Simulation summary

Crystal & Space group & Method & Remark & Result & experiment \\
\hline
Ti4CrSi3 & I4/mcm & DFT-r2SCAN & - & maximum local moment m$_{max}$ 2.05 μB; μ$_{0M}$ 0.00 T; Fermi-level spin polarization magnitude 0.0 %; ferromagnetic stabilization energy relative to the lowest competing magnetic order -91 meV per magnetic atom & - \\
CuFe$_2$Li$_6$O$_{10}$ & C2/m, monoclinic & r²SCAN+U & the magnetic order is undecided & maximum local moment m$_{max}$ 2.52 μB; μ$_{0M}$ 0.07 T; ferromagnetic stabilization energy relative to the lowest competing magnetic order -1 meV per magnetic atom & - \\
Co$_2$U & Fd$\bar{3}$m, cubic & DFT-r2SCAN & - & maximum local moment m$_{max}$ 1.37 μB; μ$_{0M}$ 0.23 T; Fermi-level spin polarization magnitude 20 %; ferromagnetic stabilization energy relative to the lowest competing magnetic order 76 meV per magnetic atom & - \\
CaCuO2 & Cmcm & DFT-r2SCAN & - & maximum local moment m$_{max}$ 0.51 μB; μ$_{0M}$ 0.00 T; ferromagnetic stabilization energy relative to the lowest competing magnetic order -101 meV per magnetic atom & CaCuO2 (P4/mmm): ordered moment = 0.51 μB (for Cu) \\
CuNiF5 & C2 & r²SCAN+U & - & maximum local moment m$_{max}$ 1.63 μB; μ$_{0M}$ 0.00 T; ferromagnetic stabilization energy relative to the lowest competing magnetic order -99.3 meV per magnetic atom & - \\
Ba3Y2Fe3O12 & R3 & r²SCAN+U & the magnetic order is undecided & maximum local moment m$_{max}$ 3.92 μB; μ$_{0M}$ 0.00 T; Fermi-level spin polarization magnitude 0.0 %; ferromagnetic stabilization energy relative to the lowest competing magnetic order -6 meV per magnetic atom & - \\
CoFeSi$_2$ & P2$_1$, monoclinic & DFT-r2SCAN & - & maximum local moment m$_{max}$ 0.74 μB; μ$_{0M}$ 0.28 T; Fermi-level spin polarization magnitude 43 %; ferromagnetic stabilization energy relative to the lowest competing magnetic order 24 meV per magnetic atom & - \\
CrHSSe & Imma, orthorhombic & DFT-PBE & - & maximum local moment m$_{max}$ 2.64 μB; μ$_{0M}$ 0.00 T; ferromagnetic stabilization energy relative to the lowest competing magnetic order -2 meV per magnetic atom & - \\